Formula	Space group	Case	Method	Remark	Result	experiment
Sm-type lithium metal	-	(0001)-oriented surface, 22.3 Å film	r2SCAN+D4	-	electronic DOS in a window of about ±0.2 eV centered on the Fermi energy 0.477 states/eV per atom	-
RuIr3Co	C2/m	(100) surface, 9.7 Å film	vdW-DF2	-	electronic DOS in a window of about ±0.2 eV centered on the Fermi energy 1.185 states/eV per atom; spin polarisation in the vicinity of the Fermi level -3.43 %; highest spin magnetic moment among all atomic sites 1.615 μ_B	-
dysprosium rhodium silicide (DyRh2Si2)	I4/mmm	-	HSE06	-	electronic DOS in a window of about ±0.2 eV centered on the Fermi energy 0.294 states/eV per atom; spin polarisation in the vicinity of the Fermi level 1.43 %; highest spin magnetic moment among all atomic sites 5.067 μ_B	ordered moment = 9.9 μB (for Dy, neutron diffraction)
Ti$_{2}$SnN	P6$_{3}$/mmc	(11$\bar{2}$0)-oriented surface, 7.8 Å film	PBEsol	-	electronic DOS in a window of about ±0.2 eV centered on the Fermi energy 0.616 states/eV per atom	-
TiVN	P3m1	(11$\bar{2}$0)-oriented surface, 5.8 Å film	PBEsol+SOC	-	electronic DOS in a window of about ±0.2 eV centered on the Fermi energy 0.834 states/eV per atom; highest spin magnetic moment among all atomic sites 0.667 μ_B; largest orbital moment magnitude on any atom 0.009 μ_B	-
θ-Al$_{2}$Cu	-	-	PBEsol	-	electronic DOS in a window of about ±0.2 eV centered on the Fermi energy 0.343 states/eV per atom	-
BaPdGe$_{3}$	I4mm	(100)-oriented surface, 9.1 Å film	PBEsol	doubtful	electronic DOS in a window of about ±0.2 eV centered on the Fermi energy 0.406 states/eV per atom	-
FeCoAl2	-	(110) film, about 8 Å thick	PBEsol	-	electronic DOS in a window of about ±0.2 eV centered on the Fermi energy 1.058 states/eV per atom; spin polarisation in the vicinity of the Fermi level -47.58 %; highest spin magnetic moment among all atomic sites 2.061 μ_B	-
CaIrSn	P$\bar{6}$2m	-	MS0	-	electronic DOS in a window of about ±0.2 eV centered on the Fermi energy 0.482 states/eV per atom	-
Au$_{3}$CuIn	P2$_{1}$/c	(001)-oriented surface, 12.5 Å film	HSE06	doubtful	electronic DOS in a window of about ±0.2 eV centered on the Fermi energy 0.223 states/eV per atom	-
MgPdAuZn	F$\bar{4}$3m	(110)-oriented surface, 8.8 Å film	rMS-RPBEl	-	electronic DOS in a window of about ±0.2 eV centered on the Fermi energy 0.350 states/eV per atom	-
ZrInSn	Cmcm	(001) surface, 6.2 Å film	HSE06	-	electronic DOS in a window of about ±0.2 eV centered on the Fermi energy 0.558 states/eV per atom	-